Simulation summary

Crystal & Symmetry & System & Functional & Result \\
\hline
hexagonal Ta3AsTe3 & P63/m & (10-10) facet & r2SCAN meta-GGA & work function 4.76 eV \\
monoclinic Zr3GaTe3 & P21/m & - & r2SCAN meta-GGA & density 6.51 g/cm³; energy above competing phases 71 meV/atom; cohesive energy 4.73 eV/atom; states at Fermi level 0.35 per eV per atom \\